Calculations on an In vacancy near the In-terminated InP(001)/Al$_2$O$_3$ interface (IF 1, upper cation-terminated (001) InP face against Al$_2$O$_3$, depth 1.2 Å in InP, NN: 2 O, 2 P) with hybrid DFT (HSE06) (remark: one site in one model; a metastable level; the defect moves or rebonds away from this site; includes a wider rearrangement of the stack; not converged with the cell's size; this method missed its lab check) yield a +1/0 trap level above the InP valence band edge of 1.25 eV, a trap depth below the InP conduction band edge, +1/0 transition of 0.08 eV, a (+1/0) charge transition level above the a-Al$_2$O$_3$ VBM of 2.97 eV and an E$_c$ − E(+1/0), amorphous Al$_2$O$_3$ of 2.47 eV.